Computed values

Y8PtIn2 in C2/m by DFT (r2SCAN) → plasma energy 1.76 eV, Fermi-surface rms average of vF 1.98 ×10⁵ m/s, product of resistivity and mean free path 34.0 ×10⁻¹⁶ Ω m², minimum plasma frequency 1.65 eV, ωp,max 1.91 eV, product of resistivity and electron mean free path along the most favourable axis 29.7 ×10⁻¹⁶ Ω m²
Sr2Ir3ZnSn4 in P-4m2 by DFT (r2SCAN) → plasma energy 4.04 eV, Fermi-surface rms average of vF 4.87 ×10⁵ m/s, product of resistivity and mean free path 15.3 ×10⁻¹⁶ Ω m², minimum plasma frequency 2.55 eV, ωp,max 4.61 eV, product of resistivity and electron mean free path along the most favourable axis 12.0 ×10⁻¹⁶ Ω m²
Pt3RuSi4Y2 in P-4m2 by DFT (r2SCAN) → plasma energy 3.95 eV, Fermi-surface rms average of vF 5.97 ×10⁵ m/s, product of resistivity and mean free path 19.2 ×10⁻¹⁶ Ω m², minimum plasma frequency 1.99 eV, ωp,max 4.63 eV, product of resistivity and electron mean free path along the most favourable axis 14.0 ×10⁻¹⁶ Ω m²
IrSr4Zn3 in Pmm2 by DFT (r2SCAN) → plasma energy 3.12 eV, Fermi-surface rms average of vF 4.29 ×10⁵ m/s, product of resistivity and mean free path 24.0 ×10⁻¹⁶ Ω m², minimum plasma frequency 1.69 eV, ωp,max 4.30 eV, product of resistivity and electron mean free path along the most favourable axis 14.3 ×10⁻¹⁶ Ω m²
Fe4PdTi in F-43m by DFT (r2SCAN) → plasma energy 3.16 eV, Fermi-surface rms average of vF 2.26 ×10⁵ m/s, product of resistivity and mean free path 16.1 ×10⁻¹⁶ Ω m², spin polarization P of the electric current 55 %
Al4CuPd3Y2 in P-4m2 by DFT (r2SCAN) → plasma energy 5.23 eV, Fermi-surface rms average of vF 5.50 ×10⁵ m/s, product of resistivity and mean free path 10.6 ×10⁻¹⁶ Ω m², minimum plasma frequency 4.40 eV, ωp,max 5.60 eV, product of resistivity and electron mean free path along the most favourable axis 9.07 ×10⁻¹⁶ Ω m²
AuPt6Rh in C2/m by DFT (r2SCAN) → plasma energy 5.37 eV, Fermi-surface rms average of vF 3.86 ×10⁵ m/s, product of resistivity and mean free path 7.94 ×10⁻¹⁶ Ω m², minimum plasma frequency 5.01 eV, ωp,max 5.62 eV, product of resistivity and electron mean free path along the most favourable axis 7.21 ×10⁻¹⁶ Ω m²
Cu3NiO6 in Cmmm by r2SCAN+U → plasma energy 2.20 eV, Fermi-surface rms average of vF 3.15 ×10⁵ m/s, product of resistivity and mean free path 33.8 ×10⁻¹⁶ Ω m², minimum plasma frequency 1.47 eV, ωp,max 3.17 eV, product of resistivity and electron mean free path along the most favourable axis 17.4 ×10⁻¹⁶ Ω m²
Ti3IrAl2C in Fd-3m by DFT (r2SCAN) → plasma energy 1.32 eV, Fermi-surface rms average of vF 1.33 ×10⁵ m/s, product of resistivity and mean free path 42.7 ×10⁻¹⁶ Ω m²
Mg3Ir4Ga4 in Immm by DFT (r2SCAN) → plasma energy 4.04 eV, Fermi-surface rms average of vF 5.53 ×10⁵ m/s, product of resistivity and mean free path 17.5 ×10⁻¹⁶ Ω m², minimum plasma frequency 3.57 eV, ωp,max 4.28 eV, product of resistivity and electron mean free path along the most favourable axis 15.6 ×10⁻¹⁶ Ω m²
Al5Pt3Si in C2/c by DFT (r2SCAN) → plasma energy 5.72 eV, Fermi-surface rms average of vF 7.87 ×10⁵ m/s, product of resistivity and mean free path 12.8 ×10⁻¹⁶ Ω m², minimum plasma frequency 5.53 eV, ωp,max 5.90 eV, product of resistivity and electron mean free path along the most favourable axis 12.2 ×10⁻¹⁶ Ω m²
LaMgRhSn2 in P4/nmm by DFT (r2SCAN) → plasma energy 4.04 eV, Fermi-surface rms average of vF 6.07 ×10⁵ m/s, product of resistivity and mean free path 19.0 ×10⁻¹⁶ Ω m², minimum plasma frequency 2.27 eV, ωp,max 4.68 eV, product of resistivity and electron mean free path along the most favourable axis 14.5 ×10⁻¹⁶ Ω m²